{"compound": "AsNaSZr", "space_group": "R3m", "method": "HSE06", "calculated smallest direct band-gap energy E_g,dir [eV]": 1.62, "ρ [g cm⁻³]": 4.20, "E_hull (compound itself excluded from the hull) [meV atom⁻¹]": 62}
{"compound": "Hf₂O₆PbSr", "space_group": "R3", "method": "r²SCAN+rVV10", "ρ [g cm⁻³]": 9.04, "E_hull (compound itself excluded from the hull) [meV atom⁻¹]": 10, "cohesive energy (E_coh) [eV per atom]": 6.82}
{"compound": "CoO₄V", "space_group": "Cmcm", "method": "r2SCAN", "ρ [g cm⁻³]": 4.55, "E_hull (compound itself excluded from the hull) [meV atom⁻¹]": 16, "cohesive energy (E_coh) [eV per atom]": 5.44}
{"compound": "CeCuSi", "space_group": "P6₃/mmc", "method": "PBE", "formation energy per atom [eV per atom]": -0.56}
{"compound": "chromium(II) fluoride", "space_group": "P4/nbm", "method": "PBE", "formation energy per atom [eV per atom]": -2.21, "experiment": "CrF2 (P21/c): formation enthalpy -778 kJ/mol (298 K)"}
{"compound": "LiNdPb6", "space_group": "P4mm", "method": "r2SCAN", "remark": "4f moments left out", "net magnetization [μ_B/atom]": 0.00}
{"compound": "Si2H6Te", "space_group": "Pnn2", "method": "r²SCAN+D4", "ρ [g cm⁻³]": 2.06, "E_hull (compound itself excluded from the hull) [meV atom⁻¹]": 8}
{"compound": "Ba2MgF6", "space_group": "P-3m1", "method": "an optimally tuned hybrid (PBE-based)", "tuned short-range Hartree–Fock exchange fraction [%]": 43.5, "spread Ω of the Wannier function used in the optimal tuning [Å²]": 0.74}
{"compound": "FeRuPt6", "space_group": "Pm-3m", "method": "r2SCAN", "ρ [g cm⁻³]": 18.55, "E_hull (compound itself excluded from the hull) [meV atom⁻¹]": 49, "cohesive energy (E_coh) [eV per atom]": 5.76, "Fermi-level density of states [per eV per atom]": 0.83}
{"compound": "InMnNi₂", "space_group": "I4/mmm", "method": "r2SCAN", "ρ [g cm⁻³]": 8.70, "E_hull (compound itself excluded from the hull) [meV atom⁻¹]": 44, "cohesive energy (E_coh) [eV per atom]": 3.95, "Fermi-level density of states [per eV per atom]": 0.41}
{"compound": "Ba₂BiF", "space_group": "Pnma", "method": "r2SCAN", "volume [A^3/atom]": 35.5}
{"compound": "K3BSe3", "space_group": "R3m", "method": "HSE06", "formation energy per atom [eV per atom]": -0.93}